{"compound": "interstitial hydrogen in low-density amorphous InGaZnO4 (4.75 g/cm³)", "system": "168-atom sample no. 3", "method": "HSE06 + transition-state theory with r²SCAN prefactors", "remark": "a learned potential made the glass; the activation energy is too high, to judge by measurements", "log₁₀(D / cm² s⁻¹) in charge state +1 at 100 °C": -23.4, "log₁₀(D / cm² s⁻¹) in charge state +1 at 200 °C": -18.8, "log₁₀(D / cm² s⁻¹) in charge state +1 at 300 °C": -15.8, "log₁₀(D / cm² s⁻¹) in charge state +1 at 400 °C": -13.6}